Task: estimate the PBEsol with spin-orbit coupling result for an α-In2Se3-type monolayer of In2S2Se (S-In-Se-In-S from the bottom) (relaxed from a polar start, fourfold metal below and sixfold above) (remark: not checked against measurements; another form is lower than the polar one).
Answer: computed bandgap energy 0.6 eV

Task: estimate the r2SCAN with half a core hole result for an O atom (neighbours Ga at 1.87 Å (which has 4 O), Ga at 1.90 Å (5 O), Zn at 1.96 Å (4 O)) in a-Ga-Zn-O (cation ratio Ga:Zn = 1:1) (defect-free, quenched sample 2, 1 eV broadening, energy scale calibrated to ZnO's measured peak) (remark: not checked against measurements; a learned potential made the glass).
Answer: O K-edge absorption intensity at the top of peak 1 of 3 (as a cross section) 1.17 Mb, O K-edge XAS peak cross-section (peak 2 of 3) 1.10 Mb and σ_abs at the 3rd of 3 O K-edge peaks 0.73 Mb

Task: estimate the RPBE on rescaled r2SCAN geometries result for Br migration by the interstitial mechanism in CoSi (P213) (on the way Br takes a site of Co and pushes that atom out) (remark: not checked against measurements; the small cell strains the interstitial, raising its energy; the small cell strains the saddle, raising its energy; an unconverged hop may be higher).
Answer: migration energy for three-dimensional diffusion excluding zero-point energy 0.96 eV and 3D diffusion barrier with r2SCAN zero-point correction 0.96 eV

Task: estimate the r2SCAN result for TaAl3 (tantalum trialuminide) (I4/mmm, no. 139) (D022 structure, in biaxial tension in (110), equal strains in the plane, free along its normal).
Answer: perpendicular strain ε⊥ at an in-plane biaxial strain of 12% -2.5 %

Task: estimate the ωB97M-V/C-PCM//B3LYP-D4 result for F⁻ attack on a SiF3-OSiH3 cluster representing SiO2 with Si–O bond rupture in aqueous medium (4 further explicit waters, etchant at 1 mol/L, associative path) (remark: this method missed its lab check).
Answer: overall free-energy barrier ΔG‡ (25 °C, largest climb from the reactants or any earlier minimum) 38.7 kJ mol⁻¹ and log₁₀(k_TST/s⁻¹) per bond (25 °C, [etchant] = 1 M) 6.0

Task: estimate the rev-vdW-DF2//r2SCAN+rVV10 result for ClF3 on fluorinated TiO2(101) (anatase) carrying 5.2 terminal F and 5.2 bridging F per square nanometre (coverage 0.86 per nm², intact) (remark: not checked against measurements).
Answer: E_ads (negative for stable adsorption) -0.22 eV

Q: What does HSE06 give for Au_{i} in α-quartz germania (P3_121, no. 152) (remark: a lower state may be missing; this method missed its lab check)?
A: The minimum stable charge state is -1 e.

Q: What does harmonic transition-state theory on rev-vdW-DF2 give for the surface reaction AlCl3* → AlCl2* + Cl* on aluminum-terminated RuAl(100) precovered with 11.2 CO/nm² (1.07 nm² cell) (remark: this method missed its lab check on clean surfaces' barriers; it may split as it lands; the saddle has no imaginary mode on a rigid slab; the layer rearranges into a higher form than its reference, and a lower one may exist; may be too fast, as any rise to the separated fragments isn't counted)?
A: The 200 °C forward rate constant, log10(k/s⁻¹) is -6.2, the 300 °C forward rate constant, log10(k/s⁻¹) is -3.4 and the 400 °C forward rate constant, log10(k/s⁻¹) is -1.4.

Task: estimate the r2SCAN result for a Zn atom (bonded to 4 O; 2.99 Å from the defect) at interstitial H (charge +1; as a hydroxyl; nearest metals Ga at 2.3 Å, Zn at 2.4 Å, Ga at 2.5 Å, Ga at 2.5 Å and Zn at 2.6 Å) in amorphous Ga-Zn oxide (Ga:Zn = 2:1) (remark: not checked against measurements; a learned potential made the glass; without the cell's charged background, about 0.2 eV higher per unit of positive charge; with the core hole its sign may differ).
Answer: initial-state Zn 1s binding energy relative to the average for zinc in the defect-free film 0.07 eV and Zn 1s BE shift (initial state only, same atom, defective minus pristine) 0.25 eV

Q: What does transition-state theory with Eckart tunneling on PBE0-D3(BJ)//ωB97X-D3(BJ) give for SiHF3 + BH3 → SiH2F2 + BH2F (gas-phase ligand exchange) (remark: not checked against measurements)?
A: The log10 k at 100 °C (high-pressure limit, k in cm³ molecule⁻¹ s⁻¹) is -20.0, the log10 k at 200 °C (high-pressure limit, k in cm³ molecule⁻¹ s⁻¹) is -18.5, the log10 k at 300 °C (high-pressure limit, k in cm³ molecule⁻¹ s⁻¹) is -17.6 and the log10 k at 400 °C (high-pressure limit, k in cm³ molecule⁻¹ s⁻¹) is -16.9.

Q: What does rev-vdW-DF2 give for an ordered monolayer of the alcohol C10H5F17O (R-OH → RO* + ½ H2, R = 1H,1H,2H,2H-perfluorodecyl) on bare Al(111) substrate (2.9 molecules per nm², 1 per cell)?
A: The n(gauche) for the tail bonds is 0 per cell, the average number of bonds to the surface is 2 per molecule and the average O–Al bond length (molecule–surface) is 1.97 Å.

Task: estimate the HISS result for a Si vacancy with added 3 H near the interface of HfO2/SiO2 on Si(001) (3.0 Å into the Si from interface 1, the upper (001) face of Si against SiO2) (remark: one site in one model; a nearby site is lower; a lower state of another sort isn't counted; not checked against measurements).
Answer: passivation energy E_pass vs. molecular H2 (EF = Ev + Eg/2 of Si, exothermic if negative) -3.12 eV

Task: estimate the LAK on r2SCAN geometries result for an O atom (bonded to 3 In; 3.84 Å from the defect) at interstitial H (charge -1; as a hydroxyl; nearest metals Ga at 2.3 Å, In at 2.3 Å, In at 2.6 Å, In at 2.9 Å and Ga at 2.9 Å) in amorphous In-Ga-Zn-O (In:Ga:Zn = 3:2:1) (remark: such values missed their lab check; a learned potential made the glass; it may ionize in a larger cell; metals trap two of the electrons, and in HSE06 such forms are almost never as stable as charge +1).
Answer: electric quadrupole coupling constant C_Q of the O-17 nucleus 1.80 MHz

Task: estimate the harmonic transition-state theory on rev-vdW-DF2 result for the reaction CH3OH* → CH2OH* + H* on Mo(321) precovered with 6.3 Br per nm² (1.11 nm² cell) (remark: this method missed its lab check on clean surfaces' barriers; the layer rearranges into a higher form than its reference, and a lower one may exist).
Answer: 200 °C forward rate constant, log10(k/s⁻¹) 2.9, 300 °C forward rate constant, log10(k/s⁻¹) 4.7, 400 °C forward rate constant, log10(k/s⁻¹) 5.9 and log10(k_rev/s⁻¹) at 300 °C, per site at unit coverages 5.1

Q: What does r2SCAN give for an O vacancy with added H near the interface of amorphous La2O3 on amorphous HfO2 (0.5 Å into the amorphous HfO2 from interface 1) (remark: one site in one model; a lower structure may be missing; the passivant doesn't stay bonded at the defect; binding against interstitial H probably comes from the glass's unlike sites, not an attraction; includes a wider rearrangement of the stack; not checked against measurements)?
A: The H binding energy relative to interstitial H 3.5 Å into a-HfO2, positive if bound, EF at midgap of a-La2O3 is 0.72 eV.

Q: What does r2SCAN+rVV10 give for the reaction Hf(NMe2)4 → Hf(NMe2)3* + NMe2* (dissociative adsorption) on (2×1)-O/W(110) with 1/2 ML of O at 3-fold sites (1.13 nm² cell) (remark: this method missed its lab check on barriers; a higher saddle may lie on the way; a lower path may exist; crowded by its periodic images; the saddle covers only a later part of the step; the saddle covers only part of the step)?
A: The reverse reaction barrier is 0.26 eV.

Q: What does optB88-vdW on rev-vdW-DF2 geometries give for an ordered monolayer of the carboxylic acid C5H10O2 (R-COOH → RCOO* + H*, R = butyl, H* on a surface anion) on bare hexagonal La2O3(0001) (3.74 molecules per nm², 2 per cell) (remark: not checked against measurements; includes a rearrangement of the surface)?
A: The energy of reaction per attached molecule starting from the unfunctionalised substrate and the gas (negative if downhill) is -2.41 eV.

Task: estimate the BEEF-vdW on rev-vdW-DF2 geometries result for an ordered monolayer of the aminosilane C12H29NSi (O-H* + R-SiMe2(NMe2) → O-SiMe2R* + HNMe2, R = octyl) on 4H-SiC(0001) slab whose top Si atoms each carry one OH (remark: this kind of calculation missed its lab check; on the hexagonally stacked one of this polytype's two terraces).
Answer: packing density with the lowest energy per molecule among 2.04, 2.44 and 3.05 2.04 molecules/nm²

Q: What does PW6B95-D3(BJ)//ωB97X-D3(BJ) give for the gas-phase protolysis WO(NH2)2Cl2 + NH3 → WO(NH2)3Cl + HCl (remark: the same calculation in ωB97M-V missed its lab check on transition metals' reaction enthalpies)?
A: The ΔH of reaction at 298 K is 33.1 kJ mol⁻¹.

Task: estimate the G0W0@ωB97X-D3(BJ)//ωB97X-D3(BJ) result for gaseous SiHF3 (name: trifluorosilane).
Answer: ionisation energy of occupied level 1, counted from the highest, degenerate levels grouped 14.7 eV, ionisation energy of occupied level 2, counted from the highest, degenerate levels grouped 16.0 eV, ionisation energy of occupied level 3, counted from the highest, degenerate levels grouped 16.5 eV, ionisation energy of occupied level 4, counted from the highest, degenerate levels grouped 17.2 eV, ionisation energy of occupied level 5, counted from the highest, degenerate levels grouped 18.2 eV and ionisation energy of occupied level 6, counted from the highest, degenerate levels grouped 18.6 eV

Task: estimate the r2SCAN+rVV10 result for the polar Pca2₁ phase of HfO2 with 12.5 cat.% Y and compensating vacancies on 3.12% of O sites ((001) film at -2% biaxial strain, one quasi-random Hf28Y4O62 cell) (remark: not checked against measurements).
Answer: εr^S (static, mean) 20.8, εzz^S (static, z along the film normal) 23.8, ε∞ (mean) 4.60, static dielectric tensor component ε11 at fixed strain, with 1 along the long axis a 18.2, clamped static relative permittivity along b 20.4 and static dielectric constant parallel to the polarization axis c at constant strain 23.8

Task: estimate the DD-PBE0 on HSE06 geometries result for W_{Hf}–Lu_{Hf} in monoclinic hafnia (P2_1/c, no. 14) (charge -1, spin 1, about C1 symmetry, nucleus: Hf with 7 O at 2.00 to 2.28 Å, 3.39 Å from the atom with the most spin) (remark: hardly checked against measurements for such a metal; the isotropic part lacks core polarization).
Answer: isotropic hyperfine coupling constant of ¹⁷⁷Hf 4.18 MHz and axial part (A∥ − A_iso)/2 of the ¹⁷⁷Hf hyperfine tensor 0.40 MHz

Task: estimate the rev-vdW-DF2 result for Sc substituting for one Si atom at a depth of 1.9 Å in Si-terminated TaSi2(10-12) (remark: this method missed its lab check on pure metals).
Answer: substitution energy E_sub (Sc on the Si site, elemental solid reference states) 1.58 eV and energy change on moving the impurity to this site from an equivalent site 4.2 Å below the surface 0.33 eV

Task: estimate the HSE06 ΔSCF on r2SCAN geometries result for H_{i}–N_{B} in h-boron nitride (at the measured lattice, charge +1, atom: B with 3 N at 1.43 to 1.47 Å, 2.5 Å from the defect) (remark: such values missed their lab check, which had only other elements).
Answer: B 1s core-electron binding energy shift (ΔCEBE) relative to the pristine lattice 1.38 eV